| formula | case | functional | remark | result |
|---|---|---|---|---|
| β-Si3N4(0001) (NH2: 6.0/nm², NH: 6.0/nm²) | reaction N-GaEt2* + NH3 + NH3 → N-GaEt(NH2)* + C2H6 + NH3 (co-reactant's ligand exchange; following N-H* + GaEt3 → N-GaEt2* + C2H6; the grafted Ga is bonded to one N and one NH2 of the surface), lateral cell size 1.50 nm² | HSE06-D3(BJ)//r²SCAN+rVV10 | r2SCAN+rVV10 missed its lab check on barriers | E_act (adsorbed reactants → TS) 1.81 eV; TS energy relative to isolated reactants 1.00 eV; back-reaction barrier from the surface-bound products 1.85 eV |
| α-cristobalite SiO2(101) with 4.9 single silanols per nm² | reaction O-Zr(MeCp)2(OMe)* + O3 → O-Zr(MeCp)(OMe)(MeCpO3)* (oxidant's insertion; following O-H* + Zr(MeCp)2Me(OMe) → O-Zr(MeCp)2(OMe)* + CH4; the grafted Zr is bonded to one O of the surface), 1.63 nm² cell | HSE06-D3(BJ)//r²SCAN+rVV10 with a ωB97M-V cluster correction | not checked against measurements; one determinant describes ozone poorly | barrier height referenced to the adsorbed state -0.08 eV; energetic span of the reaction path (largest rise from any state to a later one) 0.00 eV |
| Ge(111) capped by a monolayer of H, one on each topmost Ge | etch step (*Ge)3Ge(OCH3) + HCl(g) → (*Ge)2GeCl(OCH3) + *GeH (HCl breaking the Ge-Ge back bond), A = 1.25 nm² per surface cell | ωB97M-V//r²SCAN+rVV10 | r2SCAN+rVV10 missed its lab check on barriers | E(TS) − E(adsorbed state) 2.17 eV; transition state energy with respect to the separated reactants 1.77 eV; transition-state energy relative to the final state, E_TS − E_FS 1.62 eV |
| (2×1)-reconstructed Si0.5Ge0.5(100) surface with each dimer atom terminated by one chlorine atom | etch step H(g) → H (on the site's neighbour Si), with the surface's Ge-Si parted (the first reaction of H• near the Ge-Si back bond of (*Si)2(*SiCl)GeCl), near the site: one Si that starts bonded to Si at 2.34, Ge at 2.39, Ge at 2.40 and Ge at 2.40 Å, 1.22 nm² cell | HSE06-D3(BJ)//r²SCAN+rVV10 | this method missed its lab check on barriers; another bond may react more easily; one random arrangement of the alloy; semilocal DFT tends to lower or remove radicals' barriers; the saddle may be that of another motion | E_act (adsorbed reactants → TS) 0.04 eV; TS energy relative to isolated reactants 0.01 eV; back-reaction barrier 1.07 eV; overall E_a (max. rise from any state to a later state) 0.04 eV |
| H-terminated Si(100)-(2×1) with one H per dimer atom | reaction Si-H* + LaCp3 → Si-La(C5H5)2* + CpH (ligand exchange on a hydrogen-ended surface), lateral cell size 1.18 nm² | RPBE//r²SCAN+rVV10 | not checked against measurements | E_act (adsorbed reactants → TS) 1.22 eV; TS energy relative to isolated reactants 1.70 eV; back-reaction barrier from the surface-bound products 0.10 eV; overall E_a (max. rise from any state to a later state, incl. desorption) 1.70 eV |